First-principles data

| Compound | Symmetry | System | Theory | Result |
|---|---|---|---|---|
| CdZn2Te3 | P3m1 | - | PBEsol+D3 | effective mass of electrons 0.06 mₑ |
| ZrMnKF₇ | Cmcm, no. 63 | - | PBE+U | largest on-site spin moment 4.690 Bohr magnetons |
| Ni₄PtCu₂Fe | P4mm, no. 99 | - | PBE | electronic density of states near the Fermi level (within about 0.2 eV) 0.863 states/eV per atom; spin polarization around the Fermi energy -50.26 %; largest on-site spin moment 2.887 Bohr magnetons |
| rocksalt scandium monoantimonide | Fm-3m, no. 225 | +2% [001] uniaxial strain, lateral dimensions fixed | LDA | average nearest-neighbor distance 2.877 Å; min. Sb–1NN distance 2.877 Å; longest Sb–neighbour distance in the first coordination sphere 2.934 Å |